Calculated properties

gas-phase dissociation TaCl4(NEtMe)⁺ → TaCl4⁺ + NEtMe by ωB97M-V//ωB97X-D3(BJ) (remark: not checked against measurements; the ion is at best metastable) => dissociation energy at 0 K 1.99 eV
an O vacancy in amorphous In-Zn oxide (In:Zn = 1:2), 156-atom sample no. 3 by HISS + transition-state theory with r2SCAN prefactors (remark: a learned potential made the glass; not checked against measurements) => activation energy of the defect's diffusivity (charge +2, 100 to 400 °C) 1.47 eV, log10 of the diffusivity's Arrhenius prefactor in cm²/s (charge +2, 100 to 400 °C) -0.8
Ga0.75Sc0.25N with 50% cation-site Al doping in the layered-hexagonal (h-BN-type) phase, layers held planar, σ = 0, single SQS configuration, Al24Sc12Ga12N48 by DFT (PBEsol) => lattice constant a 3.408 Å, lattice constant c 4.340 Å
Li + Te system (two neutral atoms in free space), lowest-energy state found, ratio of the interatomic potential to the unscreened nuclear repulsion by scalar-relativistic r2SCAN (remark: not checked against measurements) => screening function (1.4 Å apart) 0.00467, screening function (1.5 Å apart) 0.00313, screening function (1.6 Å apart) 0.00186, screening function (1.8 Å apart) 3.03e-05, screening function (2 Å apart) -0.00138
amorphous SiO2 network averaging 1/6 OH group per Si atom (model stoichiometry Si36O75H6), reaction Si-O + HF → Si-F + H-O of one molecule with one Si-O bond, one typical bond, r = 1.62 Å, θ(Si–O–Si) = 142°, nearest neighbors of attacked Si: 4 O, of leaving O: 2 Si by rev-vdW-DF2 on r2SCAN+rVV10 geometries (remark: not checked against measurements; the glass is a bond-switching model) => energy of the molecule beside the bond before it reacts (relative to the free gas and the empty glass) -0.51 eV
La2IrIn8 in P4/mmm, r2SCAN structure by HSE06 + Boltzmann transport with a constant mean free path (remark: the same calculation in r2SCAN missed its lab check; so anisotropic that a polycrystal's value can lie far from the mean) => ordinary weak-field Hall coefficient at 295 K (negative if electron-like) (field along a) -4.37 ×10⁻¹⁰ m³/C, ordinary weak-field Hall coefficient at 295 K (negative if electron-like) (field along c) -4.61 ×10⁻¹⁰ m³/C, ordinary weak-field Hall coefficient at 295 K (negative if electron-like) (averaged over directions) -4.45 ×10⁻¹⁰ m³/C
monoclinic ZrO2 in P21/c, no. 14, substitutional vanadium impurity at the Zr site by hybrid DFT (HSE06) (remark: this method missed its lab check on levels) => zero phonon line (electron capture at charge 0) 2.79 eV, relaxation energy (electron capture at charge 0) 1.27 eV, mean phonon energy (electron capture at charge 0) 79 meV, lower bound on the Huang Rhys factor (electron capture at charge 0) 16.1, classical barrier to nonradiative capture (electron capture at charge 0) 0.45 eV, emission peak if radiative (electron capture at charge 0) 1.52 eV
B4C in Cm, no. 8, Si at an interstitial site by DFT (r2SCAN) => Bader charge of the Si atom (defect charge +4) 2.94 e, Bader charge of the Si atom (defect charge +2) 2.69 e, Bader charge of the Si atom (defect charge -1) 2.67 e
decomposition of adsorbed Mo(CO)6 to adsorbed Mo(CO)5 and adsorbed CO on Mo(110) with 4.6 preadsorbed H atoms per nm², slab area 1.75 × 10⁻¹⁴ cm² per cell by r2SCAN+rVV10//rev-vdW-DF2 (remark: the same calculation in rev-vdW-DF2 missed its lab check on clean surfaces' barriers) => activation barrier from the adsorbed reactant 0.06 eV, energy of the transition state relative to the gas-phase reactant -5.23 eV, energy of the transition state less that on the clean surface, both relative to the gas -0.07 eV
[WF7(OH)]²⁻(aq), DD-8 geometry, singlet by ωB97M-V/SMD//B3LYP-D4 with 12 explicit outer waters => total intrinsic atomic orbital charge on the outer waters -0.27 e
ordered Hf0.5Zr0.5O2 in Pc, no. 7, oxygen–zirconium divacancy, polar orthorhombic phase, Hf and Zr in alternate (001) planes, charge -1, spin 1/2, on the O site with 1 Hf and 2 Zr at a mean 2.11 Å, about C1 symmetry, nucleus: Hf with 7 O at 2.09 to 2.23 Å, 2.09 Å from the atom with the most spin by PBEsol on HSE06 geometries (remark: this charge is never the stable one; the isotropic part lacks core polarization) => isotropic ¹⁷⁷Hf hyperfine coupling a -14.0 MHz, axial ¹⁷⁷Hf hyperfine coupling b (A∥ = a + 2b) -0.62 MHz
amorphous SiO2 surface with an OH density of 4.1 nm⁻², bis(ethylcyclopentadienyl)ruthenium adsorbed on a full inhibitor layer of 2,2,6,6-tetramethyl-3,5-heptanedione (enol) (bound by Hthd + OH* → C11H19O2* + H2O; 1.4 per nm²), 1.45 nm² of surface per supercell by r2SCAN+rVV10 (remark: not checked against measurements; one patch of a glass that a learned potential made; the reference layer relaxed to a lower form; the slab has a lower form) => molecular adsorption energy (negative if bound) -0.85 eV
4H-SiC in P63mc, no. 186, defect pair of a substitutional O impurity at the C site and a substitutional O impurity at the C site, most favourable atomic arrangement for each defect charge by hybrid DFT (HSE06) (remark: not checked against measurements) => change in formation energy at a hydrostatic volume change of -1.5% (charge +2, Fermi level at the valence band top) 26 meV, change in formation energy at a hydrostatic volume change of +1.5% (charge +2, Fermi level at the valence band top) -28 meV, change in formation energy at -2% biaxial strain in the (001) plane (charge +2, Fermi level at the valence band top) 275 meV, change in formation energy at +2% biaxial strain in the (001) plane (charge +2, Fermi level at the valence band top) -20 meV, change in formation energy at -1% strain under uniaxial stress along [100] in the most favourable orientation (charge +2, Fermi level at the valence band top) 26 meV, change in formation energy at +1% strain under uniaxial stress along [100] in the most favourable orientation (charge +2, Fermi level at the valence band top) -137 meV
Si2H6 adsorbed on Si-terminated tetragonal WSi2(112) by RPBE//rev-vdW-DF2 (remark: the same calculation in rev-vdW-DF2 missed its lab check) => adsorption energy (negative if bound) 0.20 eV, formation energy (against SiH4(g) and H2(g)) 0.32 eV
W substituting for Al at the Σ3 (112)[1-10] symmetric tilt grain boundary in CsCl-type NiAl, segregant areal density 1.24 nm^-2 by PBEsol + Landauer transport (remark: the same calculation in r2SCAN missed its lab check on pure metals' clean boundaries; may not be converged) => specific resistance added to the clean boundary's 0.301 fΩ m², specific resistance 0.582 fΩ m², mean electron reflection probability 37.9 %, Landauer conductance per area 0.6519 ×10¹⁵ S/m²
the gas-phase dissociative ionization e⁻ + AlH2(NEtMe2) → AlH2⁺ + NEtMe2 + 2 e⁻ by B2GP-PLYP-D3(BJ)//ωB97X-D3(BJ) (remark: not checked against measurements) => thermochemical threshold energy at 0 K 8.23 eV
amorphous ternary oxide containing gallium and zinc in a mole ratio of 1 to 1, Zn atom (bonded to 5 O; 3.71 Å from the defect) at interstitial H (charge -1; as a hydroxyl; nearest metals Ga at 2.4 Å, Ga at 2.5 Å, Zn at 2.5 Å, Ga at 2.7 Å and Ga at 2.9 Å) by DFT (r2SCAN) (remark: not checked against measurements; a learned potential made the glass; metals trap two of the electrons, and in HSE06 such forms are almost never as stable as charge +1; includes a lasting rearrangement of the glass; without the cell's charged background, about 0.2 eV higher per unit of positive charge; with the core hole its sign may differ) => initial-state Zn 1s binding-energy shift (relative to its element's mean in the defect-free film) -0.29 eV, initial-state Zn 1s binding-energy shift (relative to the same atom without the defect) 0.05 eV
Ge-doped antipolar o-Hf0.5Zr0.5O2 (Pbca) with Ge on 3.12% of cation sites and 3.12% of O sites vacant without charge compensation, σ = 0, single SQS configuration, Zr16Hf15GeO62 by r2SCAN+rVV10 => effective coordination number of Ge 2.2, mean bond length of Ge 2.028 Å, effective coordination number of Hf 6.7, mean bond length of Hf 2.128 Å, effective coordination number of Zr 6.7, mean bond length of Zr 2.147 Å
borophosphosilicate glass with a 3:2:14 molar ratio of boron to phosphorus to silicon (model composition Si28B6P4O75), reaction Si-O + HF → Si-F + H-O of one molecule with one Si-O bond, one typical bond, r = 1.62 Å, θ(Si–O–Si) = 143°, nearest neighbors of attacked Si: 4 O, of leaving O: 2 Si by r2SCAN+rVV10 (remark: the glass is a bond-switching model) => theoretical gap of the cell at Γ (before the molecule comes) 5.71 eV, theoretical gap of the cell at Γ (with the molecule beside it, before it reacts) 5.78 eV, theoretical gap of the cell at Γ (in the product) 5.67 eV
the reaction SiH3N(CH3)2* → SiH2N(CH3)2* + H* on Si-terminated C49-TiSi2(021) (axes a < c < b) by harmonic transition-state theory on rev-vdW-DF2 (remark: this method missed its lab check on barriers; the surface itself rearranges) => log10 of the forward rate constant in s⁻¹ (200 °C) 12.7, log10 of the forward rate constant in s⁻¹ (300 °C) 12.8, log10 of the forward rate constant in s⁻¹ (400 °C) 12.9, log10 of the backward rate constant in s⁻¹ (300 °C, per site at unit coverages) 9.3, log10 of the reaction probability per collision from the gas (300 °C) 0.0
intralayer Cl interstitial in free-standing monolayer BiOCl by hybrid DFT (HSE06) => most stable charge with Fermi level in mid gap 1 e, highest stable charge 1 e, lowest stable charge 0.00 e
Mn-doped tetragonal (P42/nmc) Hf0.5Zr0.5O2 with Mn on 6.25% of cation sites and compensating vacancies on 3.12% of O sites, σ = 0, single SQS configuration, Hf15Zr15Mn2O62 by r2SCAN+rVV10 (remark: this method missed its lab check) => energy relative to the polar Pca21 phase 12.0 meV per formula unit
AlN(0001) with 75% of the surface Al atoms bearing NH2 and 25% bearing NH3, reaction NH2* + EtOH → OEt* + NH3 (EtOH = ethanol), supercell area 1.00 nm², p_gas = 10 Pa by transition-state theory on optB88-vdW//r2SCAN+rVV10 (remark: r2SCAN+rVV10 missed its lab check on sticking probabilities; an unconfirmed saddle; the polar slab has an unscreened field; with estimated vibrations) => Arrhenius activation energy of the reaction from the adsorbed state (250 °C) 2.96 eV, log10 of the rate constant of the reaction from the adsorbed state in s⁻¹ (250 °C) -15.6, log10 of the reaction probability per collision (250 °C) -30.7
wurtzite AlN with 2.08% Ca on the cation sublattice and 2.08% O on the anion sublattice, cell and ions relaxed to zero stress, one Al47CaN47O SQS cell, single ferroelectric domain by DFT (LDA) (remark: not checked against measurements) => piezoelectric constant e33 1.69 C/m², piezoelectric constant e31 -0.67 C/m², piezoelectric constant e15 -0.37 C/m², piezoelectric constant e31,f of a clamped film -1.22 C/m²
β-Si3N4, substitutional Y impurity at the Si site, q = -1 by hybrid DFT (HSE06) (remark: its small supercell probably lowers the symmetry) => on-site force constant of Y (softest direction) 20.8 eV/Å², on-site force constant of Y (intermediate direction) 25.3 eV/Å², on-site force constant of Y (stiffest direction) 31.5 eV/Å²
single Mo atom on unsupported pristine monolayer hexagonal BN at 4% equibiaxial tensile strain by rev-vdW-DF2 on r2SCAN+rVV10 geometries (remark: the same calculation in r2SCAN+rVV10 missed its lab check) => binding energy (at its deepest site, against the free atom, positive if bound) 0.28 eV, energy relative to the free atom (at the transition state for passing through) 3.47 eV
Si(110) with a monolayer of H (one on each outermost Si atom), etch step (*Si)(*SiH)SiF2 + HF(g) + NH3(g) → (*Si)SiF3 + *SiH2 + NH3(g) (HF breaking the Si-Si chain bond, with NH3 as the proton's relay; once the site has reacted with 1 HF), simulation box with 1.25 nm² in-plane area by r2SCAN+rVV10 (remark: its k-points omit Γ, so the gap may be too wide) => highest occupied level of the slab (before the step, relative to vacuum) -5.50 eV, lowest unoccupied level of the slab (before the step, relative to vacuum) -3.45 eV, highest occupied level of the slab (after the step, with any gaseous product gone, relative to vacuum) -5.54 eV, lowest unoccupied level of the slab (after the step, with any gaseous product gone, relative to vacuum) -3.48 eV
excess boron atom in a-Ta2N, not ZPE-corrected, mean across cells by DFT (r2SCAN) (remark: not checked against measurements; an unconverged hop may be higher; for H in metallic glasses such barriers are mostly above the measured ones; a learned potential made the glass) => activation energy of permeation (per atom, from α-rhombohedral B) 1.70 eV, activation energy of diffusion 3.19 eV
otherwise H-covered Ge(110), band of the bend of GeH bonded to three Ge (2 modes per cell) at the reacting site before the step SiH2Cl2(g) → SiHCl2* + H* (at two bonded surface atoms (bare Ge and bare Ge)), 1.4 nm² cell by r2SCAN+rVV10 (remark: not checked against measurements; this method's intensities are noisy on Si and Ge, and weak ones by twofold or more) => infrared intensity (per cell, field normal to the surface) 0.6 km/mol
monolayer puckered SnSe (free-standing) containing Se_Sn by hybrid DFT (HSE06) (remark: the same atoms are lower as another defect; a carrier spreads over the cell; such sites, shapes and spins missed their lab check) => net spin moment (charge -1) 1 μB
amorphous Al2O3 with 7.2 OH per nm², MoOCl4 adsorbed on a full inhibitor layer of ethanol (bound by EtOH + OH* → C2H5O* + H2O; 5.4 per nm²), less one molecule per cell,, 1.11 nm² cell by optB88-vdW//r2SCAN+rVV10 (remark: not checked against measurements; one patch of a glass that a learned potential made; the slab has a lower form) => molecular adsorption energy (negative if bound) -1.07 eV
CH3C(CH2)O on Ru(10-15) by rev-vdW-DF2 (remark: this method missed its lab check) => formation energy (against CH4(g), H2O(g) and H2(g)) 1.26 eV